DFT results

Compound	Case	Theory	Remark	Solute-induced increase in specific grain boundary resistance [fΩ m²]	Specific resistance (resistance × area) [fΩ m²]	Mean reflection coefficient for electrons [%]	Areal Landauer conductance [×10¹⁵ S/m²]
substitutional S on the Ru site at the Σ7(321)[1̄11] symmetric tilt grain boundary in CsCl-type RuAl	GB solute coverage = 1.0 atoms nm⁻²	r2SCAN + Landauer transport	this method missed its lab check on pure metals' clean boundaries; may not be converged	0.090	1.21	62.3	0.5161